Simulation summary

* a shorted capacitor of wurtzite Ga0.67Sc0.33N (0001) between Ir(111) electrodes, 8 cation planes thick, ordered alloy with zigzag chains of the rarer cation, fcc Ir strained to fit the film, abrupt single-domain model: r²SCAN+rVV10 (remark: not checked against measurements) out-of-plane electric field in the film (negative if it opposes the polarization) 2.7 MV/cm
* reaction Ir(acac)3* → Ir(CH3C(O)CC(CH3)O)(acac)2* + H* on Ir(111) precovered with 3.1 C2H5 per nm², 1.61 nm² cell, acac: acetylacetonate: harmonic transition-state theory on optB88-vdW//rev-vdW-DF2 (remark: the same calculation in rev-vdW-DF2 missed its lab check on clean surfaces' barriers; the barrier may be too high, as the path starts above the reactants' lowest state; may be too fast, as any rise to the separated fragments isn't counted) log10 of the forward rate constant in s⁻¹ (200 °C) 4.1, log10 of the forward rate constant in s⁻¹ (300 °C) 5.5, log10 of the forward rate constant in s⁻¹ (400 °C) 6.6
* inward diffusion of F at the Si/Ti-terminated Ti5Si3(0001) surface, the most weakly bound atom of an adsorbed layer of 4.2 F atoms/nm² (2 per cell), with the others left on the surface, from its most stable site up to 2.15 Å deep to that 2.15 to 4.3 Å deep: RPBE on rescaled rev-vdW-DF2 geometries (remark: not checked against measurements; run without spin, though it may be magnetic) overall barrier (without zero-point energy) 1.40 eV
* wurtzite ZnO in P6_3mc, K substitutional on Zn, charge 0, spin 1/2, about Cs symmetry, nucleus: Zn with 4 O at 1.94 to 2.07 Å, 2.07 Å from the atom with the most spin: r²SCAN on HSE06 geometries (remark: the isotropic part lacks core polarization) isotropic ⁶⁷Zn hyperfine coupling a -12.0 MHz, axial ⁶⁷Zn hyperfine coupling b (A∥ = a + 2b) 2.08 MHz
* NiCl2·CH3C(O)OH reactant complex preceding gas-phase protolysis to Ni(CH3C(O)O)Cl + HCl, triplet: ωB97X-D3(BJ) H-Cl distance (bond that the reaction forms) 2.03 Å, H-Cl Mayer bond order (bond that the reaction forms) 0.18
* alpha-Al2O3 in R-3c, Ca on Al's site next to F on O's site, charge +1, spin 1/2, about C1 symmetry, nucleus: Al with 6 O at 1.80 to 2.03 Å, 2.0 Å from the atom with the most spin: DFT-HSE06 (remark: the isotropic part lacks core polarization) isotropic ²⁷Al hyperfine coupling a -14.5 MHz, axial ²⁷Al hyperfine coupling b (A∥ = a + 2b) -0.57 MHz
* amorphous mixed oxide of indium, gallium and zinc in the atomic proportions 1:1:4, O atom (bonded to 1 Ga and 3 Zn at 1.83 to 2.46 Å), defect-free, quenched sample 6: r²SCAN with semicore states (remark: such values missed their lab check; a learned potential made the glass) quadrupole coupling C_Q of ¹⁷O 4.26 MHz
* oxygen vacancy with incorporated chlorine near the interface between amorphous SiO2 and the amorphous InGaZnO4 beneath it, 0.8 Å into the amorphous InGaZnO4 from interface 1: TASK (remark: one site in one model; one charge is only metastable; the glass itself may hold the carrier; involves a charge at which the stack's own anions bond to each other; the same calculation in HSE06 missed its lab check) transition level above valence band of amorphous InGaZnO4 (+3/+2) -0.86 eV
* tetragonal BaTiO3 in P4mm, Mn substitutional on Ba, in the growth that favours it most, with chemical potentials relative to the elements of -1.56 eV for Mn and -4.28 eV for Ba: r²SCAN with HSE06 band edges (remark: the perfect host is probably unstable at 0 K; not checked against measurements) formation energy with Fermi level at valence band top (charge +1) -1.27 eV, formation energy with Fermi level in mid gap 0.39 eV
* an α-In2Se3-type monolayer of In2S2Se (S-In-S-In-Se from the bottom), relaxed from a polar start, fourfold metal below and sixfold above: DFT-PBEsol (remark: not checked against measurements; another form is lower than the polar one) lattice constant 3.921 Å, thickness between its outer atomic planes 6.45 Å, height of the middle anion above the metals' mean 0.406 Å, out-of-plane 2D polarization (positive upward) -11.18 pC/m, electrostatic potential step (vacuum above minus below) -1.262 V
* gas-phase dissociative ionization e⁻ + WCl5(OSiMe3) → WCl4(OSiMe3)⁺ + Cl + 2 e⁻: B2GP-PLYP-D3(BJ)//ωB97X-D3(BJ) (remark: not checked against measurements) thermochemical threshold energy at 0 K 10.04 eV
* N site occupied by C in a stack of amorphous HfO2 between two TiN(001) contacts, in the electrode's outer plane at interface 1, at a site bonded to 5 Ti, 8.6×10¹³ per cm²: DFT-r2SCAN (remark: one site in one model) length of the C atom's shortest bond, to Ti 2.090 Å, Bader charge of the C atom -1.80 e
* amorphous mixed oxide of indium, gallium and zinc in the atomic proportions 1:3:6, O atom (bonded to 2 Ga and 1 Zn; 2.92 Å from the defect) at an O vacancy (charge 0; the missing O was bonded to 1 Ga and 3 Zn; nearest metals Zn at 1.5 Å, Ga at 2.2 Å, Zn at 2.4 Å, Zn at 2.6 Å and Ga at 3.1 Å): DFT-r2SCAN (remark: such values missed their lab check; a learned potential made the glass; it may ionize in a larger cell) quadrupole coupling C_Q of ¹⁷O 4.01 MHz, field-gradient asymmetry η 0.69
* ordered Ga0.75Al0.25P in P-43m, Mg interstitial, an ordered alloy: DD-RSH-CAM (remark: a lower state may be missing; this method missed its lab check) transition level above valence band (+2/0) 1.90 eV, transition level below conduction band (+2/0) 0.48 eV
* c-BN, vanadium substitutional on B: DD-RSH-CAM (remark: this method missed its lab check on levels) emission width at 300 K (electron capture at charge +1) 0.65 eV
* amorphous oxide of In and Zn in the atomic ratio 1:1, O atom (bonded to 3 In and 1 Zn at 1.97 to 2.22 Å), defect-free, quenched sample 7: r²SCAN with semicore states (remark: such values missed their lab check; a learned potential made the glass) quadrupole coupling C_Q of ¹⁷O -2.49 MHz
* interstitial H in amorphous In-Ti oxide (In:Ti = 5:1), mean over sites: HSE06 (relaxed in HSE06) (remark: a learned potential made the glass; not checked against measurements; some of its traps are shallow in r2SCAN, and may ionise in a larger cell) energy as a hydroxyl beside two trapped electrons less that as a hydride (charge -1) -0.65 eV
* VAl3 in I4/mmm, decohesion between adjacent (101) planes, D022 structure, cut between atomic planes 0.85 Å apart, with Al outermost on both sides: DFT-r2SCAN (remark: not checked against measurements; r2SCAN probably overstates the clean faces' magnetism) relaxed work of separation (both faces together, in the 1×1 cell) 4.22 J/m², rigid work of separation (both faces together, unrelaxed) 4.29 J/m², peak traction (in rigid separation) 27.5 GPa, opening at the peak traction 0.6 Å, rigid work of separation per broken bond 0.45 eV
* Si0.5Ge0.5(100)-(2×1), with one H on each dimer atom, etch step H2O2(g) → H2O (near the surface, with no covalent bond to it) + O (on the site's neighbour Si and a further Si), with the surface's Si-Si parted (the first reaction of H2O2 near the Ge-Si back bond of (*Ge)(*Si)(*SiH)GeH), near the site: one Si that starts bonded to Si at 2.34, Si at 2.36, Si at 2.39 and Ge at 2.40 Å, 1.22 nm² cell: r²SCAN+rVV10 (remark: its k-points omit Γ, so the gap may be too wide; one random arrangement of the alloy) highest occupied level of the slab (before the step, relative to vacuum) -5.06 eV, lowest unoccupied level of the slab (before the step, relative to vacuum) -3.38 eV
* zinc-blende GaSb, Cu substitutional on Ga, in its lowest form at each charge: DFT-HSE06 (remark: not checked against measurements) relaxation volume (charge -2, Fermi level at the valence band top) -6.8 Å³, relaxation volume (charge -2, Fermi level at the conduction band bottom) -55.9 Å³, slope of the formation energy with tensile biaxial strain in the (001) plane (charge -2, Fermi level at the valence band top) 26 meV/%, slope of the formation energy with tensile strain under uniaxial stress along [110] (charge -2, Fermi level at the valence band top) 13 meV/%
* amorphous mixed oxide of indium, gallium and zinc in the atomic proportions 4:1:1, O atom (bonded to 3 In and 1 Ga; 3.26 Å from the defect) at an O vacancy (charge 0; the missing O was bonded to 2 In and 1 Ga; nearest metals In at 1.3 Å, In at 1.9 Å, Ga at 2.6 Å, Zn at 3.1 Å and In at 3.9 Å): LAK on r²SCAN geometries (remark: such values missed their lab check; a learned potential made the glass) quadrupole coupling C_Q of ¹⁷O -1.76 MHz
* diamond cubic Si in Fd-3m, W on Si's site, charge -1, spin 1/2, about D2d symmetry, nucleus: Si with 4 Si at 2.35 to 2.36 Å, 5.95 Å from the atom with the most spin, mean of 4 alike: DD-PBE0 on HSE06 geometries net spin on the atom (in its Voronoi cell) 0.005 electrons
* 2H-AlN, Mg–C defect pair (Mg_{Al}–C_{N}), charge 0, spin 1, about Cs symmetry, nucleus: N with 4 Al at 1.88 to 1.90 Å, 2.97 Å from the atom with the most spin, mean of 2 alike: DD-PBE0 on HSE06 geometries (remark: the ground state is unsure; the sign means little, as η is near 1) quadrupole coupling eQVzz/h of ¹⁴N 0.25 MHz
* ordered In0.5Ga0.5As, recoil event initiated on the arsenic sublattice, CuAu-ordered zinc blende structure, bonded to 2 Ga and 2 In, 144-atom cell at 0 K, kicked along [1 -0.03 0.14], 47° from pointing at a bonded neighbour, on a line that passes 1.8 Å from the Ga atom 4.5 Å ahead: r²SCAN molecular dynamics (remark: not checked against measurements) energy stored in the relaxed damage (after a recoil of 11.9 eV) 5.54 eV